{"formula": "RbMnVCl6", "sg": "P312", "xc": "SevenNet-l3i5 (machine-learned potential)", "average volume per atom [Å^3/atom]": 29.6}